We ran r2SCAN+U on tetragonal CrMoO₄ (I4₁md) (remark: without LO-TO splitting) and found that its top zone-centre optical mode is 792 cm⁻¹.
We ran r2SCAN+U on triclinic CoTi₃Sn₂(PO₄)₆ (P1) (remark: without LO-TO splitting) and found that its top zone-centre optical mode is 1241 cm⁻¹.
When NH4NaPO3F·H2O (Pc) is calculated with r2SCAN+rVV10, the vibrational free energy at 50 K is 185 meV atom⁻¹, the vibrational free energy at 100 K is 184 meV atom⁻¹, the vibrational free energy at 200 K is 177 meV atom⁻¹, the vibrational free energy at 298 K is 165 meV atom⁻¹, the vibrational free energy at 600 K is 103 meV atom⁻¹ and the vibrational free energy at 1000 K is -21 meV atom⁻¹.
We ran r2SCAN+rVV10 on cubic K₂S (Fm-3m) (remark: without LO-TO splitting) and found that its top zone-centre optical mode is 176 cm⁻¹.
We ran r2SCAN and r2SCAN+rVV10 on Pb4O2(SO4)(OH)2 (P-1) and found that its highest LO frequency of the IR-active modes is 3766 cm⁻¹.
We ran r2SCAN+U on orthorhombic TiVO₄ (Pmn2₁) (calculated at 600 K) and found that its median mean free path of heat-carrying phonons is 12 nm, its median group speed of heat-conducting phonon modes is 3.8 km s⁻¹ and its thermal-conductivity-weighted median phonon lifetime is 2.9 ps.
When CsHSi2O5 (Pnma) is calculated with r²SCAN (remark: has imaginary modes), the optical permittivity ε_opt is 2.34, the RI is 1.53, the optical anisotropy Δn is 0.034, the below-gap reflectance is 0.044, the clamped-ion polarisability is 10.5 Å³ per formula unit and the highest LO frequency of the IR-active modes is 1403 cm⁻¹.
We ran r²SCAN on AgTaTeO6 (P-31c) and found that its maximum phonon frequency is 738 cm⁻¹, its mean phonon frequency is 359 cm⁻¹, its Debye temperature ΘD based on the mean phonon frequency ⟨ω⟩ is 688 K, its widest gap in the phonon density of states is 80 cm⁻¹, its zero-point energy is 66.7 meV atom⁻¹ and its constant-volume specific heat (Cv, 298 K) is 0.330 J/(g K).
When orthorhombic BaV₂O₆ (C222) is calculated with r²SCAN, the dominant Raman mode frequency is 1001 cm⁻¹, the Raman peak area percent (strongest line) is 26, the absolute Raman efficiency of the dominant peak is 280 ×10⁻⁹ per cm per sr, the total Raman efficiency S_tot is 1100 ×10⁻⁹ per cm per sr and the orientationally averaged clamped-ion permittivity is 3.60.
When mobile holes (h⁺) in pseudobrookite-type Al₂TiO₅ is calculated with r2SCAN+SOC, the maximum PF/τ at 300 K with a Seebeck coefficient of at least 100 μV/K in magnitude is 5.0 ×10¹⁰ W/(m K² s).
When trigonal SrZn₂N₂ (P-3m1) is calculated with r²SCAN, the constant-volume specific heat (Cv, 298 K) is 0.433 J/(g K).
When orthorhombic Gd₃FeO₆ (Cmc2₁) is calculated with r2SCAN+U and HSE06, the stiffness coefficient c11 is 241 GPa, the stiffness coefficient c12 is 82.2 GPa, the stiffness coefficient c13 is 92.3 GPa, the stiffness coefficient c22 is 232 GPa, the stiffness coefficient c23 is 91.1 GPa and the stiffness coefficient c33 is 290 GPa.
We ran r²SCAN on orthorhombic UTiNb₂O₁₀ (Fddd) and found that its position of the strongest infrared absorption band is 750 cm⁻¹, its IIR of the strongest band is 3897 km/mol, its total infrared intensity is 26233 km/mol and its highest LO frequency of the IR-active modes is 1014 cm⁻¹.
When ScCrTeO6 (P-31c) is calculated with r2SCAN+U (remark: without LO-TO splitting), the top zone-centre optical mode is 749 cm⁻¹.
We ran r2SCAN+SOC on trigonal YbZn₂As₂ (P-3m1) (remark: The undoped crystal's own electrons and holes change the coefficient by 10 μV/K or more up to 10²¹ per cm³ at 300 K, up to 10²¹ at 600 K and up to 10²¹ at 900 K, and the second set's often at heavier doping and lower temperature too. Those values, of which some even have their sign reversed, hang on the overlap, and on giving electrons and holes the same relaxation time. r2SCAN can close a real gap. HSE06 gives these bands a gap of 0.55 eV; The holes are so heavy that they may hop rather than move in bands, which the calculation assumes) and found that its intrinsic carrier density at 300 K is 4.7e+20 cm^-3, its intrinsic carrier density at 600 K is 8.7e+20 cm^-3 and its intrinsic carrier density at 900 K is 1.4e+21 cm^-3.
We ran HSE06+SOC on mobile holes (h⁺) in monoclinic C₁₆H₁₆I₂O₁₄Zn₂ (C2) (remark: The holes are so heavy that they may hop rather than move in bands, which the calculation assumes) and found that its Seebeck coefficient at 300 K and a carrier concentration of 1e+18 cm⁻³ is 671 uV/K, its Seebeck coefficient at 300 K and a carrier concentration of 1e+19 cm⁻³ is 473 uV/K, its Seebeck coefficient at 300 K and a carrier concentration of 1e+20 cm⁻³ is 274 uV/K and its Seebeck coefficient at 300 K and a carrier concentration of 1e+21 cm⁻³ is 68 uV/K.
We ran r²SCAN on tetragonal ordered AgIn₀.₅Ga₀.₅S₂ (I-4) and found that its mean vibrational wavenumber of the Ag sublattice is 67 cm⁻¹, its mean vibrational wavenumber of the In sublattice is 123 cm⁻¹, its mean vibrational wavenumber of the Ga sublattice is 179 cm⁻¹ and its mean vibrational wavenumber of the S sublattice is 256 cm⁻¹.
We ran r2SCAN+rVV10 on tetragonal ordered Ba₀.₅Sr₀.₅Te (P4/mmm) and found that its rms atomic displacement of barium per Cartesian direction at 298 K is 0.108 Å, its rms atomic displacement of strontium per Cartesian direction at 298 K is 0.119 Å and its rms atomic displacement of tellurium per Cartesian direction at 298 K is 0.112 Å.
When n-type carriers in monoclinic TcO₃F (P2₁/c) is calculated with r2SCAN+SOC, the maximum power factor divided by relaxation time at 300 K is 9.0 ×10¹⁰ W/(m K² s), the maximum power factor divided by relaxation time at 600 K is 14 ×10¹⁰ W/(m K² s) and the maximum power factor divided by relaxation time at 900 K is 15 ×10¹⁰ W/(m K² s).
When hexagonal WSi₂ is calculated with HSE06+SOC, the intrinsic S at 300 K is -52 uV/K, the intrinsic S at 600 K is -31 uV/K and the intrinsic S at 900 K is -2 uV/K.
We ran r²SCAN on cubic MgNbOsAl (F-43m) and found that its formation enthalpy is -0.38 eV/atom.
We ran r2SCAN+SOC on holes in LuCuO2 (P63/mmc) and found that its Seebeck coefficient at 300 K and a carrier concentration of 1e+18 cm⁻³ is 817 uV/K, its Seebeck coefficient at 300 K and a carrier concentration of 1e+19 cm⁻³ is 619 uV/K, its Seebeck coefficient at 300 K and a carrier concentration of 1e+20 cm⁻³ is 420 uV/K and its Seebeck coefficient at 300 K and a carrier concentration of 1e+21 cm⁻³ is 222 uV/K.
When hexagonal Nb₅Ga₄ (P6₃/mcm) is calculated with r²SCAN, the rms atomic displacement of niobium per Cartesian direction at 0 K is 0.035 Å and the rms atomic displacement of gallium per Cartesian direction at 0 K is 0.039 Å.
We ran r2SCAN+U on monoclinic Ca₂AlWO₆ (P2₁/c) and found that its formation enthalpy is -3.03 eV/atom.